Computed values

1. hydroxylated monoclinic HfO2(-111), with 2.3 terminal OH and 2.3 bridging OH per nm², MoO2Cl2 adsorbed on a full inhibitor layer of (dimethylamino)trimethylsilane (bound by SiMe3(NMe2) + H* → SiC3H9* + C2H7N; 3.1 per nm²), 1.31 nm² cell: HSE06-D3(BJ)//r²SCAN+rVV10 (remark: not checked against measurements) molecular adsorption energy (negative if bound) -0.52 eV
2. methylated amorphous SiO2 with 2.8 Si-CH3/nm² and 1.4 OH/nm² (model of SiOCH), reaction Ru(tmm)(CO)3 → Ru(tmm)(CO)2* + CO (Ru(tmm)(CO)3 = tricarbonyl(trimethylenemethane)ruthenium) at a full inhibitor layer of bis(dimethylamino)dimethylsilane (bound by SiMe2(NMe2)2 + H* → SiC4H12N* + C2H7N; 0.7 per nm²), 1.45 nm² periodic slab model: r²SCAN+rVV10 (remark: not checked against measurements; a spectator ligand has slipped on or left its metal; from a constrained structure, not a true saddle; one patch of a glass that a learned potential made; the constraint may raise the top; the slab may have a lower form; the true top may be higher) transition-state energy (relative to the separated reactants) 1.87 eV, activation barrier (from the adsorbed state) 2.46 eV, shift of the transition-state energy by the inhibitor (inhibited less uninhibited surface, each at its best site) 0.67 eV
3. clean Cu(111), reaction [C6H6N]* + SiH2(NEt2)2 → NEt2* + [C6H6N]SiH2(NEt2) (SiH2(NEt2)2 = bis(diethylamino)silane) at a full inhibitor layer of aniline (bound by aniline → C6H6N* + ½ H2; 5.4 per nm²), 1.48 nm² periodic slab model: r²SCAN+rVV10 (remark: not checked against measurements; a higher saddle may lie on the way; a surface atom is drawn up, over an unknown barrier; an unconfirmed saddle; the top may be a constrained point on the way into the layer) transition-state energy (relative to the separated reactants) 2.42 eV, activation barrier (from the adsorbed state) 2.95 eV
4. clean W(110), (cyclopentadienyl)tris(dimethylamido)hafnium adsorbed on a full inhibitor layer of butyltrihydroxysilane (bound by Si(nBu)(OH)3 → SiC4H11O3* + ½ H2; 5.4 per nm²), 1.48 nm² periodic slab model: transition-state theory on optB88-vdW//r²SCAN+rVV10 (remark: not checked against measurements; with estimated vibrations) log10 of the rate constant of molecular desorption in s⁻¹ (150 °C) 11.3, log10 of the rate constant of molecular desorption in s⁻¹ (250 °C) 12.8
5. clean (100) surface of TiN, reaction [CH3O]* + Ru(PhEt)(Et-chd) → [CH3O]Ru(PhEt)* + Et-chd (Ru(PhEt)(Et-chd) = (1-ethyl-1,4-cyclohexadiene)(ethylbenzene)ruthenium) at a full inhibitor layer of trimethoxy(propyl)silane (bound by Si(nPr)(OMe)3 → SiC5H13O2* + CH3O*; 1.7 per nm²), less one molecule per cell,, at a gas pressure of 10 Pa, in a 1.78 nm² simulation cell: transition-state theory on rev-vdW-DF2//r²SCAN+rVV10 (remark: not checked against measurements; a spectator ligand has slipped on or left its metal; from a constrained structure, not a true saddle; with estimated vibrations) log10 of the rate constant of the reaction from the adsorbed state in s⁻¹ (250 °C) -14.3
6. bare Ru(0001), reaction C4H11O3Si* + H2O → Si(nBu)(OH)3 + OH* at a full inhibitor layer of butyltrihydroxysilane (bound by Si(nBu)(OH)3 → SiC4H11O3* + ½ H2; 5.1 per nm²), 1.57 nm² cell, gas at 10 Pa: transition-state theory on optB88-vdW//r²SCAN+rVV10 (remark: r2SCAN+rVV10 missed its lab check on layers' densities and losses; a lower path may exist; an upper limit) log10 of the net rate per site in s⁻¹, ignoring competing reactions (150 °C) -6.2, log10 of the net rate per site in s⁻¹, ignoring competing reactions (250 °C) -4.9, log10 of the net rate per site in s⁻¹, ignoring competing reactions (350 °C) -4.0, log10 of the net rate per site in s⁻¹, ignoring competing reactions (450 °C) -3.3
7. amorphous Si3N4 film surface with NH2 and NH site densities of 4.3 and 4.3 nm⁻², respectively, reaction N-H* + HfCl4 → N-HfCl3* + HCl at a full inhibitor layer of octylphosphonic acid (bound by OctPO3H2 + NH2* → PC8H18O3* + NH3; 4.3 per nm²), less one molecule per cell,, at a gas pressure of 10 Pa, in a 1.16 nm² simulation cell: transition-state theory on ωB97M-V//r²SCAN+rVV10 (remark: not checked against measurements; its edge-sharing tetrahedra may be unusually reactive; one patch of a glass that a learned potential made; the reference layer relaxed to a lower form; the slab has a lower form; with estimated vibrations) log10 of the rate constant of the reaction from the adsorbed state in s⁻¹ (250 °C) -0.7